Task: estimate the DFT-r2SCAN result for CrIrSi2 (P21/c).
Answer: heat of formation -0.48 eV per atom

Q: What does r2SCAN+rVV10 give for Y3CuAs2O2 (No. 38)?
A: The volume per atom is 18.2 Å^3/atom.

Q: What does r2SCANh give for Be2C (No. 194)?
A: The computed electronic band gap is 2.05 eV.

Q: What does r2SCAN+rVV10 give for HgCd2BeTe4 (No. 4)?
A: The volume per atom is 31.0 Å^3/atom.